Simulation summary

When a GaAl$_3$P$_3$As(11-20) slab [P3m1, #156] (d$_{slab}$ = 5.8 Å) is calculated with GGA-PBEsol, the calculated VBM–CBM gap is 1.06 eV.
We ran HSE on the (110) surface of Cs2SiH6 [Fm-3m] (8.9 Å film) and found that its surface energy σ is 0.17 J/m^2.
When the (100) surface plane of CoNiInSb (cobalt nickel indium antimonide) [P2$_1$, #4] (d$_{slab}$ = 14.6 Å) is calculated with HSE12s+SOC, the E$_{vac}$ − E$_F$ is 4.50 eV.
When the point defect Va$_{Mo}^{0}$ in MoVSe$_4$ (molybdenum vanadium selenide) [Pmma, #51] (24-atom host supercell, chemical potentials taken from the elemental phases) is calculated with rVV10, the formation enthalpy is 3.23 eV.
When the point defect Va$_{Cu}^{0}$ in Ni$_2$CuAl$_3$ intermetallic [P2$_1$/m, #11] (cell size N$_{atoms}$ = 24) is calculated with r²SCAN, the DOS within ~0.4 eV of E$_F$ is 0.307 states/eV per atom.
We ran HISS on the point defect N$_{i}^{0}$ in Cu$_8$In$_3$Sn intermetallic [Cm, #8] (cell size N$_{atoms}$ = 36) and found that its DOS within ~0.4 eV of E$_F$ is 0.191 states/eV per atom.
We ran GGA-PBEsol on the point defect Va$_{La}^{0}$ in LaAu$_4$Sb (lanthanum gold antimonide) [F-43m, #216] (cell size N$_{atoms}$ = 24) and found that its DOS within ~0.4 eV of E$_F$ is 0.368 states/eV per atom.
We ran PET-OMat-S (machine-learned potential) on the point defect Va$_{Ni}^{0}$ (site 1 of 4) in LaY$_3$Ni$_8$ intermetallic [Cm, #8] (36-atom host supercell, chemical potentials taken from the elemental phases) and found that its formation enthalpy is 1.54 eV.